DFT-r2SCAN gives orthorhombic Ru2 Sc7 Te2(031) surface (Imm2) a surface energy γ of 0.95 J m-2.